First-principles data

## Al3BSbAs3 [Amm2]
SevenNet-0 (machine-learned potential) results
volume: 22.1 Å³/atom

## chalcopyrite BeGeAs<sub>2</sub>
PBEsol+D3(BJ) results
volume: 19.1 Å³/atom

## CaLi [Pm-3m, no. 221]
r2SCAN results
volume: 32.1 Å³/atom

## Ag<sub>2</sub>CdGeSe<sub>3</sub>Te [Cm, no. 8], (010)-plane biaxial strain: -0.8%
vdW-DF2 results
volume: 31.3 Å³/atom

## Hg2Zn3S2Se3 [R3m]
Stillinger-Weber (force field) results
volume: 23.7 Å³/atom

## Yb<sub>2</sub>Ag<sub>3</sub>RuSi<sub>4</sub> [C222, no. 21]
PET-OMat-S (machine-learned potential) results
volume: 17.6 Å³/atom

## Sr<sub>2</sub>MgBN<sub>3</sub> [P4/mmm, no. 123]
PBEsol results
volume: 15.6 Å³/atom

## Ba2SrPd6Sn3 [C2/m]
PET-MAD-S 1.6 (machine-learned potential) results
volume: 25.3 Å³/atom